Calculated properties

Calculations on GaAl2Sb3 (space group Imm2) with PBEsol yield a computed band gap Eg of 0.73 eV.
With MACE-MPA-0 (machine-learned potential), we obtain for HfTi2N3 (space group P-3m1) a volume per atom of 10.3 Å3/atom.
Calculations on Au₄LaKO₈ (space group I4̄, no. 82) with PBEsol (remark: doubtful) yield a harmonic average of the effective mass of holes over crystal directions of 2.478 m_e.
With r2SCAN, we obtain for Al₄CuRh (space group P4/mmm, no. 123) a lattice constant a of 4.254 Å, a unit-cell parameter c of 5.447 Å, a theoretical density of 4.623 g/cm3, a mean nearest-neighbor separation of 2.525 Å, a shortest Rh–neighbor distance in the first coordination shell of 2.525 Å and a distance from Rh to its farthest first-shell neighbor of 2.723 Å.
With PBE, we obtain for Cu₂Mg (space group I4/mmm, no. 139) (+3% strain applied along the [100] axis) (remark: doubtful) a unit-cell parameter c of 8.848 Å and a distance from Cu to its farthest first-shell neighbor of 3.216 Å.
With rev-vdW-DF2, we obtain for ZnSnS₂ (space group P6̄m2, no. 187) a harmonic average of the effective mass of holes over crystal directions of 1.234 m_e.
With PBEsol, we obtain for GaTi₆As (space group P6̄m2, no. 187) a lattice constant a of 5.607 Å, a unit-cell parameter c of 4.559 Å, a theoretical density of 5.777 g/cm3, a mean nearest-neighbor separation of 2.764 Å, a shortest Ga–neighbor distance in the first coordination shell of 2.786 Å and a distance from Ga to its farthest first-shell neighbor of 2.804 Å.
With SevenNet-l3i5 (machine-learned potential), we obtain for W₂VNb (space group P2/m, no. 10) (+2.4% uniaxial deformation along [010], cell otherwise fixed) a total energy per atom referenced to zero strain of 8.261 meV per atom and a uniaxial tensile stress (negative in compression) of 6.782 GPa.